{"formula": "Er₂Pd₃In (112̄0)", "sg": "P3̄m1", "xc": "RPBE", "RPBE molecular adsorption energy of O₂ [eV]": -3.53}
{"formula": "Pd13Te3", "sg": "Fd-3m", "case": "(110) surface", "xc": "RPBE", "RPBE molecular adsorption energy of O₂ [eV]": -0.39}
{"formula": "Pt₃Zn₂ (101̄1)", "sg": "P3̄m1", "xc": "RPBE", "RPBE molecular adsorption energy of O₂ [eV]": -0.19}
{"formula": "Pd₄Ag₃ (110)", "sg": "Immm", "xc": "RPBE", "RPBE molecular adsorption energy of O₂ [eV]": -0.36}
{"formula": "PtGaGe (111)", "sg": "F4̄3m", "xc": "RPBE", "RPBE molecular adsorption energy of O₂ [eV]": -0.57}
{"formula": "half-Heusler MgCuBi (110)", "xc": "RPBE", "RPBE molecular adsorption energy of O₂ [eV]": -2.24}
{"formula": "Ag₈Zn₂Ga (112)", "sg": "C2/m", "xc": "RPBE", "RPBE molecular adsorption energy of O₂ [eV]": -0.86}
{"formula": "Pd₄Au₃Al (114)", "sg": "I4/mmm", "xc": "RPBE", "RPBE molecular adsorption energy of O₂ [eV]": -0.55}
{"formula": "YRhIn₅ (112)", "sg": "P4/mmm", "xc": "RPBE", "RPBE molecular adsorption energy of O₂ [eV]": -2.59}
{"formula": "β-MgPd₃ (111)", "sg": "Pm3̄m", "xc": "RPBE", "RPBE molecular adsorption energy of O₂ [eV]": -0.76}